{"compound": "Li₂CN₂ (100)", "space_group": "I4/mmm", "system": "3.7 Å thick", "method": "PBE0@PBE", "ionisation energy [eV]": 6.08}